Calculated properties

Within r2SCAN+D3(BJ), BeSeTe3Zn3 (Pmm2, orthorhombic) is found to have a static dielectric constant of 10.
Within DFT-LDA, TiSb2O6F2 (P-3) is found to have an arithmetic mean of the Voigt and Reuss shear moduli of 12.78 GPa, a Hill-averaged Young's modulus of 34.33 GPa, an elastic constant C11 of 65.52 GPa, an elastic constant C12 of 27.96 GPa and an elastic constant C13 of 23.58 GPa.